Computed values

Sr2HfGeO6 (space group R-3) was studied in r2SCAN, where its density equals 7.05 g/cm³ and its cohesive energy equals 6.17 eV/atom.

Within r2SCAN, CaAu2Sn2 (space group P4/nmm) is found to have a density of 9.19 g/cm³, a cohesive energy of 3.59 eV/atom and a states at Fermi level of 0.328 per eV per atom.

PtKrF6 (space group P-1) was studied in r2SCAN, where its density equals 4.44 g/cm³, its cohesive energy equals 2.45 eV/atom and its states at Fermi level equals 0.456 per eV per atom.

CrRuF₈ (space group P1̄, #2) was studied in r²SCAN+U, where its density equals 4.06 g/cm³ and its energy above competing phases equals 124 meV/atom.

RaBaFeWO₆ (space group P4₂/mmc, #131) was studied in r²SCAN+U, where its density equals 8.35 g/cm³ and its energy above competing phases equals 4 meV/atom.

LiCaSi (space group Immm, #71) was studied in r2SCAN, where its density equals 1.93 g/cm³, its energy above competing phases equals 160 meV/atom, its cohesive energy equals 3.08 eV/atom and its states at Fermi level equals 0.40 per eV per atom.

Within r²SCAN+rVV10, AgTaCl₈ (space group P2/c, #13) is found to have a density of 3.74 g/cm³, an energy above competing phases of 49 meV/atom and a cohesive energy of 3.34 eV/atom.

Cd(OH)₂ (cadmium dihydroxide) (space group P31m, #157) was studied in r²SCAN+D3, where its density equals 4.89 g/cm³ and its energy above competing phases equals 40 meV/atom. When Cd(OH)2 (β, C6 type, P-3m1) is measured, the density is 4.81 g/cm³ (directly measured density, not X-ray).

CsOH·4H₂O (space group P1, #1) was studied in PBE, where its density equals 1.99 g/cm³, its energy above competing phases equals 26 meV/atom and its cohesive energy equals 3.55 eV/atom.

NaHS (sodium sulfhydrate) (space group Ama2, #40) was studied in r2SCAN, where its density equals 1.41 g/cm³, its energy above competing phases equals 7 meV/atom and its cohesive energy equals 2.93 eV/atom. Experiment gives NaHS (R-3m) a density of 1.79 g/cm³ (298 K).

Ca8Sc2Pd30Ge5 (space group R-3m) was studied in r2SCAN, where its density equals 8.24 g/cm³, its energy above competing phases equals 30 meV/atom, its cohesive energy equals 4.42 eV/atom and its states at Fermi level equals 0.23 per eV per atom.

Within PBEsol, Rb2KFeF5 (space group P-421m) is found to have a density of 3.70 g/cm³.

TiZnGa₂ (space group P4₂/mmc, #131) was studied in r2SCAN, where its density equals 7.07 g/cm³, its energy above competing phases equals -8 meV/atom, its cohesive energy equals 3.37 eV/atom and its states at Fermi level equals 0.27 per eV per atom.

NbBr₃ (niobium(III) bromide) (space group Pmmn, #59) was studied in r²SCAN+D4, where its density equals 4.63 g/cm³ and its energy above competing phases equals 51 meV/atom.

HfWC₂ (space group R3̄m, #166) was studied in PBE, where its density equals 14.12 g/cm³, its energy above competing phases equals 113 meV/atom, its cohesive energy equals 8.05 eV/atom and its states at Fermi level equals 0.28 per eV per atom.

Within r2SCAN, Cs2YbHgF6 (space group Fm-3m) is found to have a density of 6.10 g/cm³, an energy above competing phases of 119 meV/atom and a cohesive energy of 3.92 eV/atom.